Computed values

TiF4 in Pnma by r2SCAN + spin-orbit coupling -> valence-band spin splitting 0.00 meV, spin-splitting coefficient α_VB 0.00 eV Å, spin splitting Δ_CB 0.00 meV, k-linear conduction-band spin-splitting coefficient 0.00 eV Å